crystal	space group	case	method	result
OsRuAs<sub>4</sub>	#10	-1.5% [001] uniaxial strain	PBE	longest As bond length in the first coordination shell 2.511 Å; mean transverse normal strain 0.280 %
rhombohedral perovskite CsGeCl<sub>3</sub>	-	+1.5% [1-100] uniaxial strain	PBE	energy difference ΔE with respect to the unstrained lattice 0.199 meV/atom; stress along the uniaxial loading direction (positive for tension) 0.173 GPa